Simulation summary

UB$_2$O$_6$ in No. 15, atomically thin sheet, 1 layer
functional: EV93
E$_{vac}$ − E$_{VBM}$: 7.49 eV

IrBiSe in No. 198, (001)-oriented surface, 9.4 Å film
functional: r2SCAN
E$_{vac}$ − E$_{VBM}$: 4.70 eV

Ba$_2$Nb$_2$O$_7$ in No. 12, (110)-oriented surface, 12.4 Å film
functional: r²SCAN+rVV10
E$_{vac}$ − E$_{VBM}$: 6.29 eV

AgGaS2 in Pna21, (010) surface, 7.9 Å film
functional: LDA
E$_{vac}$ − E$_{VBM}$: 6.05 eV

MgSeO4 in I-4, (100) surface, 5.4 Å film
functional: r2SCAN
E$_{vac}$ − E$_{VBM}$: 8.64 eV

TeO$_3$ in No. 167, (10$\bar{1}$0)-oriented surface, 7.2 Å film
functional: LDA
E$_{vac}$ − E$_{VBM}$: 8.53 eV

Mg$_5$STe$_4$ in No. 119, (100)-oriented surface, 4.5 Å film
functional: r2SCAN
remark: doubtful: the cells may differ in a second way, such as a distortion that only some of them made, so their differences needn't come from the stated change
E$_{vac}$ − E$_{VBM}$: 5.80 eV

CsBeF$_3$ in No. 19, (100)-oriented surface, 7.2 Å film
functional: HSE06
E$_{vac}$ − E$_{VBM}$: 8.62 eV

KGeF3, (100) film, about 14 Å thick (on the ordered crystal's own axes), with Rb for the outermost K
functional: HISS
E$_{vac}$ − E$_{VBM}$: 5.86 eV

chalcopyrite CuBSe$_2$ in No. 122, (110)-oriented surface, 5.6 Å film
functional: HISS
E$_{vac}$ − E$_{VBM}$: 6.38 eV

Ag$_2$GeS$_2$Te in No. 44, (100)-oriented surface, 8.3 Å film
functional: PBEsol
E$_{vac}$ − E$_{VBM}$: 5.37 eV

Rb2HgGeSe4 in I-4, (100) surface, 3.9 Å film
functional: N12-SX
E$_{vac}$ − E$_{VBM}$: 5.62 eV

Bi$_2$SSe$_2$ in No. 62, (001)-oriented surface, 11.5 Å film
functional: MS0
E$_{vac}$ − E$_{VBM}$: 5.63 eV

ErVO4 in I41/a, (001) surface, 8.3 Å film
functional: PBEsol
remark: doubtful: the run may have ended in a false, metastable or unconverged electronic or spin state
E$_{vac}$ − E$_{VBM}$: 6.78 eV

Al$_2$Si$_2$O$_7$, (010) slab, about 12 Å thick (on the ordered crystal's own axes), with In for the outermost Al
functional: LDA
E$_{vac}$ − E$_{VBM}$: 6.52 eV

CsAlH$_2$ in No. 63, (100)-oriented surface, 14.8 Å film
functional: vdW-DF
E$_{vac}$ − E$_{VBM}$: 1.99 eV